First-principles data

Formula	Symmetry	Functional	DOS at the Fermi level [per eV per atom]
CuMgY	C2/m, monoclinic	r2SCAN	0.71
As5Ca2Ni6	I4/mmm, tetragonal	r2SCAN	0.61